Computed values

| Formula | Space group | System | Theory | Remark | Surface energy [J/m²] |
|---|---|---|---|---|---|
| ScTaB4(10-13) slab | P6/mmm, no. 191 | - | r2SCAN meta-GGA | - | 3.12 |
| CsRbHf6O13(310) slab | Cm, no. 8 | - | r2SCAN meta-GGA | may be polar | 1.15 |
| Hg2MoO4 | P2/c | (012) surface | r2SCAN meta-GGA | - | 0.20 |
| Ga2SbAs(120) slab | Pmn2_1, no. 31 | - | r2SCAN meta-GGA | - | 0.48 |
| La2ZrSe5 | Pnma | (211) surface | r2SCAN+rVV10 | - | 0.81 |
| Sc2WO6(100) slab | P4_2/mnm, no. 136 | - | r2SCAN meta-GGA | - | 1.14 |
| K3Mo2O7(001) slab | I4/mmm, no. 139 | - | r2SCAN+rVV10 | - | 0.31 |
| GeSi3(121) slab | Pna2_1, no. 33 | - | r2SCAN meta-GGA | may be polar | 1.40 |
| HgGe5Si2SbAs(10-12) slab | P3m1, no. 156 | - | r2SCAN meta-GGA | perhaps lowered by a distortion | 0.73 |
| La2AlO4 | I4/mmm | (001) surface | r2SCAN meta-GGA | - | 0.96 |
| CuAu-I GaAlAs2(112) slab | - | - | r2SCAN meta-GGA | - | 0.79 |
| LaAcO2Te | I4mm | (001) surface | r2SCAN+rVV10 | may be polar | 1.68 |
| calcium magnesium nitride(01-11) slab | P-3m1, no. 164 | - | r2SCAN meta-GGA | - | 1.04 |
| Mg2AgB3(0001) slab | P-3m1, no. 164 | - | r2SCAN meta-GGA | - | 0.91 |
| BeIn2GeN4(102) slab | I-4, no. 82 | - | r2SCAN+rVV10 | - | 2.00 |
| Ca4LaBiTa2O12 | P21 | (001) surface | r2SCAN meta-GGA | - | 0.86 |
| CsPrZnSeS2(010) slab | Cmcm, no. 63 | - | r2SCAN+rVV10 | may be polar | 0.83 |
| Ba2Sn(310) slab | C2/m, no. 12 | - | r2SCAN meta-GGA | - | 0.49 |
| HfTaZnGa4Si | Pmm2 | (112) surface | r2SCAN meta-GGA | - | 1.46 |
| K2HgCdSb2(10-11) slab | P-6m2, no. 187 | - | r2SCAN+rVV10 | perhaps lowered by a distortion | 0.45 |
| IrTe3 | Im-3 | (100) surface | r2SCAN+rVV10 | - | 0.18 |
| CaMnO3 | Pnma | (011) surface | r2SCAN+U | - | 1.51 |
| Ca4(O2)F6 | C2/m | (001) surface | r2SCAN+rVV10 | - | 0.59 |
| Ca3Mg6Ge2Si3(10-11) slab | P6_3/m, no. 176 | - | r2SCAN meta-GGA | - | 0.97 |
| CuPd3O4 | Pmna | (111) surface | r2SCAN+rVV10 | - | 1.56 |
| Cs4Te3S3(010) slab | P1, no. 1 | - | r2SCAN+rVV10 | - | 0.27 |
| ZnBeP2ON4 | Cmc21 | (010) surface | r2SCAN meta-GGA | - | 1.84 |
| TiGe3O8 | Immm | (011) surface | r2SCAN meta-GGA | - | 1.07 |
| ZnFeS2(112) slab | P-4m2, no. 115 | - | r2SCAN meta-GGA | - | 0.53 |
| Y2InTe4 | P3m1 | (0001) surface | r2SCAN+rVV10 | - | 0.13 |
| ScCuAl4 | P4/mmm | (100) surface | r2SCAN meta-GGA | - | 1.45 |
| Cs2Ba2Mg7Ga4F24 | Fd-3m | (111) surface | r2SCAN meta-GGA | may be polar | 0.49 |